First-principles data

At the r2SCAN+rVV10//rev-vdW-DF2 level, MoO(OH)* → MoO2* + H* on Mo(321) (remark: the same calculation in rev-vdW-DF2 missed its lab check) shows an activation barrier from the adsorbed reactant of 0.42 eV.
At the r2SCAN level, an O atom (of a hydroxyl; neighbours In at 2.18 Å (which has 5 O), In at 2.19 Å (5 O); H at 0.982 Å; 0.98 Å from the defect) at interstitial H (charge +1; as a hydroxyl; nearest metals In at 2.6 Å, In at 2.6 Å, In at 3.0 Å, In at 3.1 Å and In at 3.2 Å) in amorphous In-Ga-Zn oxide (In:Ga:Zn = 10:1:1) (remark: not checked against measurements; a learned potential made the glass; includes a lasting rearrangement of the glass; without the cell's charged background, about 0.2 eV higher per unit of positive charge; with the core hole its sign may differ) shows an initial-state O 1s binding-energy shift (relative to its element's mean in the defect-free film) of 0.33 eV and an initial-state O 1s binding-energy shift (relative to the same atom without the defect) of 0.59 eV.
According to B2GP-PLYP-D3(BJ)//ωB97X-D3(BJ), the dissociation of gaseous Mo(NH2)2 into Mo(NH2) and NH2 (remark: not checked against measurements; a structure keeps a stray imaginary mode) has a bond dissociation energy at 0 K of 3.67 eV.
According to r2SCAN+rVV10, a shorted capacitor of wurtzite Al0.67Sc0.33N (0001) between Al(111) electrodes (10 cation planes thick, ordered alloy with zigzag chains of the rarer cation, fcc Al strained to fit the film, abrupt single-domain model, planes counted from the interface that the polarization points away from) (remark: not checked against measurements; an electrode reconstructed) has a mean cation Bader charge in cation plane 1 of 2.22 e, a mean cation Bader charge in cation plane 2 of 2.23 e, a mean cation Bader charge in cation plane 3 of 2.22 e, a mean cation Bader charge in cation plane 4 of 2.23 e, a mean cation Bader charge in cation plane 5 of 2.23 e and a mean cation Bader charge in cation plane 6 of 2.23 e.
According to r2SCAN+rVV10, polar orthorhombic ZrO2 (space group 29) with cation-site Ga at 6.25% and compensating O vacancies on 1.56% of the O sublattice ((001) growth plane, -1% biaxial strain, disorder represented by a single quasi-random Zr30Ga2O63 supercell) has a mean Born effective charge of Ga of 3.52 e, a mean Born effective charge of Zr of 5.34 e and a mean Born effective charge of O of -2.66 e.
According to ωB97M-V/SMD//B3LYP-D4 with 12 explicit outer waters plus a DLPNO-CCSD(T) correction found without them, [Zr(OH)4(H2O)2](aq) + NCS⁻(aq) + H⁺(aq) ⇌ [Zr(NCS)(OH)3(H2O)2](aq) + H2O (ligand, in any protonation state: thiocyanate) (remark: not checked against measurements, and ωB97M-V/SMD's mean absolute error on binding constants is 1.8 log units) has a log10 of the equilibrium constant at 25 °C of 5.2.
At the LAK on r2SCAN geometries level, a Ga atom (bonded to 4 O at 1.83 to 1.85 Å) in amorphous Ga-Zn-O with Ga:Zn = 1:1 (defect-free quenched configuration #1) (remark: such values missed their lab check; a learned potential made the glass) shows a quadrupole coupling C_Q of ⁷¹Ga of -16.4 MHz.
According to RPBE on r2SCAN+rVV10 geometries, single W atom on unsupported 1H-phase MoTe2 monolayer with one Mo atom removed (remark: not checked against measurements; a trap on the path costs more to leave; leaving the opening costs more) has a barrier to pass through the sheet from where it lands of 0.22 eV.
According to transition-state theory on r2SCAN+rVV10, the reaction Si-H* + MoOF4 → Si-F* + MoHOF3 on H-capped silicon (100)-(2×1) surface, one H on each atom of the dimers (supercell area 1.18 nm², p_gas = 10 Pa) (remark: this method missed its lab check on sticking probabilities; an electron probably moves on adsorption) has a Arrhenius activation energy of the reaction from the adsorbed state (250 °C) of 0.89 eV, a log10 of the prefactor of the reaction from the adsorbed state in s⁻¹ (250 °C) of 12.6 and a log10 of the rate constant of the reaction from the adsorbed state in s⁻¹ (250 °C) of 4.0.
According to CCSD(T)//ωB97X-D3(BJ), the electron-induced heterolysis Se(NH2)2 → Se(NH2)⁺ + NH2⁻ in the gas phase (remark: not checked against measurements) has a thermochemical threshold energy at 0 K of 10.08 eV.
According to ωB97M-V//ωB97X-D3(BJ), the dissociation of AlH2(CF3)⁻ into AlH(CF3) and H⁻ in the gas phase (remark: not checked against measurements) has a dissociation energy at 0 K of 3.79 eV.
At the harmonic transition-state theory on r2SCAN+rVV10//rev-vdW-DF2 level, the reaction HCl* → Cl* + H* on N-terminated ε-TaN(10-11) (remark: the same calculation in rev-vdW-DF2 missed its lab check on barriers; no saddle, as the path falls straight to the products; a reactant or product has no intact minimum) shows a log10 of the backward rate constant in s⁻¹ (300 °C, per site at unit coverages) of -10.3.